{"compound": "GaLaCaSi", "space_group": "Amm2", "system": "Ge_Si center, substitution level 1/7", "method": "SevenNet-l3i5 (machine-learned potential)", "substitution energy [eV]": -0.33}